Computed values

With r²SCAN, we obtain for an O atom (bonded to 1 In and 3 Zn at 1.96 to 2.13 Å) in amorphous InGaZnO₄ quenched at 3 K/ps (undefected host, quenched structure no. 7) (remark: such values missed their lab check; a learned potential made the glass) a ¹⁷O quadrupole coupling C_Q (eQV_zz/h) of -2.11 MHz and an electric field gradient asymmetry parameter of 0.23.